{"compound": "diamond cubic Si", "space_group": "Fd-3m", "method": "r²SCAN", "remark": "without LO-TO splitting", "highest Γ-point phonon frequency [1/cm]": 518, "experiment": "highest zone-centre phonon 519.5 cm⁻¹ (diamond, Raman)"}
{"compound": "zinc-blende GaN", "method": "B3PW91", "calculated energy gap [eV]": 3.0, "experiment": "band gap 3.27 eV (sphalerite)"}
{"compound": "HfTi3Si4", "space_group": "Pm", "method": "LDA", "formation energy per atom [eV atom⁻¹]": -0.9}
{"compound": "orthorhombic TiGe3O8", "space_group": "Immm", "system": "lattice parameters set to TiSi3O8 values", "method": "GGA-PBEsol", "calculated energy gap [eV]": 2.1}